Simulation summary

Within SevenNet-l3i5 (machine-learned potential), Au3Pd5 [I4/mmm] is found to have a formation energy of -0.1 eV atom⁻¹. Within LDA, the (100) surface of AuCu [Pmmn] (5.6 Å film) is found to have a work function φ of 5.1 eV. Within PBEsol, the (11-20) facet of Ga2InP2Sb [P3m1] (8.1 Å thin film) is found to have an electron affinity (EA) of 4.1 eV. The (11-20) facet of GeSi3 [R3m] (H-terminated 9.7 Å slab) was studied in PBEsol, where its E_vac − E_VBM equals 4.6 eV. Within PBE+D3(BJ), the (010) facet of AlGa2AsSb2 [Imm2] (8.6 Å thin film) is found to have a computed band gap of 0.7 eV. ZrPdTe4 [C2/m] was studied in MACE-MPA-0 (machine-learned potential) (remark: doubtful: the cell and its end members may not have kept one structure), where its ΔE_mix vs. P-3m1 PdTe2 and P-3m1 ZrTe2 equals 97.04 meV per atom. Within LDA, a neutral N monovacancy (VN) in zirconium chloronitride (ZrNCl) [R-3m] (24-atom supercell, referenced to the pure elements) (remark: doubtful: it includes the strain energy of another functional's geometry) is found to have a formation energy of 3.8 eV. A neutral Mg monovacancy (VMg) in gamma-magnesium dihydride (24-atom host supercell, H-rich regime) was studied in r2SCAN, where its formation energy equals 2.1 eV. Within PBE, Ag2Ni3Sn2 [C2/m] is found to have a density of electronic states g(E) within roughly 0.2 eV on either side of the Fermi level of 0.635 states/eV per atom. Within r2SCAN, a (110) slab of FeCo (approx. thickness 10 Å, Mo instead of the outermost Fe) is found to have a density of electronic states g(E) within roughly 0.2 eV on either side of the Fermi level of 0.618 states/eV per atom, a spin polarization around the Fermi energy of 32.53 % and a maximum spin magnetic moment on a single atom of 3.068 Bohr magnetons. Cd10SeSTe8 [Pm] was studied in PBE+D4, where its hole effective mass (harmonic mean over directions) equals 0.135 m_e and its ΔE_mix vs. Cm Cd5STe4 and Cm Cd5SeTe4 equals -0.579 meV per atom. The (111) surface of K2S [Fm-3m] (4.3 Å film) was studied in LDA, where its electron affinity (EA) equals 0.5 eV.